Simulation summary

Q: What does HSE06 give for a (110)-oriented surface of NiAlGe in #216 (3.9 Å thin film) (remark: doubtful: it includes the strain energy of another functional's geometry)?
A: The surface energy σ is 1.44 J m⁻².